First-principles data

PBEsol ΔSCF on r2SCAN+rVV10 geometries run on adsorbate-free Ta(110), surface Ta atom (bonded to 10 Ta, and to 2 C and W of the adsorbate; level with the adsorbate-free surface's top heavy atom) beside reacted W(CO)6 (split into C5O5W (on Ta) and CO (on Ta)), areal coverage of 0.81 per square nanometer (remark: its lab check passed, but had no case like this; other products may be lower) finished: core-level Ta 4f7/2 binding energy (from the Fermi level, calibrated to one measured line) = 21.99 eV, core-level Ta 4f7/2 binding-energy shift (relative to the substrate's own line) = 0.42 eV